G0W0+BSE gives Sr2Ta2O7 (space group C2/m) (on the lattice of Sr2Bi2O7) an Eb (lowest direct exciton) of 1.629 eV, a lowest optically allowed excitonic transition energy of 5.021 eV and a refractive index n at 589 nm with electron-hole interaction of 1.786.
HSE06+BSE gives NaAg2AlF6 (space group Fm-3m) (at 1.5 GPa) an Eb (lowest direct exciton) of 2.092 eV and a refractive index n at 589 nm with electron-hole interaction of 1.583.
HSE06+BSE predicts that BaSiP2O8 (space group C2/m) has an Eb (lowest direct exciton) of 0.796 eV and a refractive index n at 589 nm with electron-hole interaction of 1.717.
G0W0+BSE gives Li2ZrF6 (space group P-31m) an Eb (lowest direct exciton) of 3.247 eV, a lowest optically allowed excitonic transition energy of 8.514 eV and a refractive index n at 589 nm with electron-hole interaction of 1.521.
G0W0+BSE gives C6H10O6 (space group No. 5) (at 2 GPa) an Eb (lowest direct exciton) of 2.506 eV, a lowest optically allowed excitonic transition energy of 7.237 eV and a refractive index n at 589 nm with electron-hole interaction of 1.563.
HSE06+BSE predicts that NaZrPO5 (space group No. 15) has an Eb (lowest direct exciton) of 1.683 eV, a lowest optically allowed excitonic transition energy of 4.668 eV and a refractive index n at 589 nm with electron-hole interaction of 1.854.
HSE06+BSE predicts that beta-KrF2 (at 1 GPa) has an Eb (lowest direct exciton) of 4.588 eV and a lowest optically allowed excitonic transition energy of 4.514 eV.
HSE06+BSE predicts that C3H5N9 (space group No. 2) (at 1.5 GPa) has an Eb (lowest direct exciton) of 1.276 eV, a lowest optically allowed excitonic transition energy of 3.651 eV and a refractive index n at 589 nm with electron-hole interaction of 1.825.